Calculated properties

[r2SCAN+rVV10//rev-vdW-DF2] the reaction COH* → OH* + C* on Al/Co-terminated CoAl(110) (remark: not checked against measurements; the slab's lower magnetic state isn't used): ΔE_rxn (species adsorbed separately) = -0.64 eV
[rev-vdW-DF2] cyclo[C(O)CH₂CH₂CHCHCH₂CH₂CH]* + O* → cyclo[C(O)CH₂CH₂CCHCH₂CH₂CH]* + OH* on Pt(111) (remark: not checked against measurements): ΔE_rxn (species adsorbed separately) = -0.01 eV